{"formula": "Hf0.5Zr0.5O2 in the polar orthorhombic Pca2_1 structure with La replacing 6.25% and Ti replacing 3.12% of the cations, charge-balanced by vacancies on 1.56% of the O sites", "case": "unstressed, one Zr15Hf14La2TiO63 SQS, uniform polarization inversion, SA-type oxygen displacement across the cation planes, Pbcm structure on the path", "xc": "r2SCAN+rVV10", "VTS per cation [Å3]": 33.29, "calculated energy gap (at the transition state) [eV]": 3.51}
{"formula": "P21/c HfO2 with 6.25% of the cations replaced by La, charge-balanced by O vacancies at 1.56% site concentration", "case": "polar-phase (001) in-plane lattice, ε∥ = -3%, this phase in its lowest-energy epitaxial orientation, single quasirandom Hf30La2O63 supercell", "xc": "r2SCAN+rVV10", "crystal volume per cation-sublattice site [Å3]": 33.36, "average in-plane normal stress, (σ1 + σ2)/2, tension positive [GPa]": -13.6}
{"formula": "polar orthorhombic HfO2 (space group 29) with a cation-site Te fraction of 12.5%", "case": "0 GPa, one Hf28Te4O64 quasirandom supercell, lowest of the unconstrained ferroelectric switching paths found, 32 formula units", "xc": "r2SCAN+rVV10", "VTS per cation [Å3]": 33.92, "calculated energy gap (at the transition state) [eV]": 3.46}
{"formula": "wurtzite-structure ZnO", "case": "stress-free, uniform polarization reversal through the layered hexagonal structure", "xc": "r2SCAN+rVV10", "VTS per cation [Å3]": 22.41, "ratio of lattice constants c/a at the transition state": 1.303, "calculated energy gap (at the transition state) [eV]": 1.45}
{"formula": "layered hexagonal GaN doped with 8.33 cat% La, held flat", "case": "εxx = εyy = 0% referred to the wurtzite phase's (0001) plane, one SQS realization, Ga44La4N48", "xc": "r2SCAN+rVV10", "crystal volume per cation-sublattice site [Å3]": 24.39, "lattice constant ratio (c/a)": 1.643, "average in-plane normal stress, (σ1 + σ2)/2, tension positive [GPa]": -11.5}
{"formula": "layered hexagonal (held flat) GaN with La on 8.33% of the cation sites", "case": "stress-free, one quasi-random Ga44La4N48 cell", "xc": "r2SCAN+rVV10", "crystal volume per cation-sublattice site [Å3]": 23.80, "lattice constant ratio (c/a)": 1.426}
{"formula": "w-GaN with 16.7% Sc on the cation sublattice, ordered as complete columns parallel to c", "case": "relaxed lattice, Ga40Sc8N48 simulation cell", "xc": "r2SCAN+rVV10", "crystal volume per cation-sublattice site [Å3]": 23.53, "lattice constant ratio (c/a)": 1.602, "average internal parameter u": 0.3811}
{"formula": "polar orthorhombic (Pca21) HfO2 with In on 3.12% of the cation sites and Ta on 3.12% of the cation sites", "case": "stress-free, one quasi-random Hf30InTaO64 cell, uniform polarization reversal with oxygen crossing the cation planes, through Pbcm", "xc": "r2SCAN+rVV10", "VTS per cation [Å3]": 32.29, "calculated energy gap (at the transition state) [eV]": 4.36}